DFT results

crystal, symmetry, case, method, remark, result
C₁₁H₁₄AuCl₄NOS, P-1, gold-197 Mössbauer spectra, r2SCAN+rVV10, -, Au quadrupole splitting 0.24 mm/s; electric field gradient (EFG) V_zz at gold nuclei 1.98 ×10²¹ V/m²; electric field gradient asymmetry η at the gold nucleus 0.94
HfPd2Au4, C2/m, -, r²SCAN, -, electric field gradient asymmetry η at the hafnium nucleus 0.28
alpha-eucryptite (LiAlSiO₄), -, -, r²SCAN, signs depend on the cell's orientation, lattice contribution to the linear electro-optic coefficient r33 0.03 pm/V; lattice contribution to the linear electro-optic coefficient r22 -0.01 pm/V; lattice contribution to the linear electro-optic coefficient r11 -0.01 pm/V; lattice contribution to the linear electro-optic coefficient r51 -0.01 pm/V; lattice contribution to the linear electro-optic coefficient r41 0.00 pm/V; lattice contribution to the linear electro-optic coefficient r13 0.00 pm/V
TiBr₂ (titanium dibromide), P-3m1, -, r2SCAN + spin-orbit coupling, -, magnetic anisotropy energy density 0.069 MJ/m³; magnetic anisotropy energy (MAE) 0.035 meV per magnetic atom